r2SCAN with the gap of HSE06, with independent particles gives orthorhombic WSb2O6 [Fmm2] an imaginary refractive index k of the film at 532 nm of 0.00 and an index of refraction of the film at 532 nm of 2.32. DD-r2SCANH with spin-orbit coupling gives Cd3SeS2 [Fdd2] a calculated energy gap of 2.3 eV. r2SCAN+rVV10 gives KTmSe2 [R-3m] a density of 5.50 g/cc and a signed distance to the hull of all other phases (positive above) of -197 meV per atom. DFT-r2SCAN gives monoclinic RbCuS4 [C2/c] a calculated energy gap of 1.3 eV.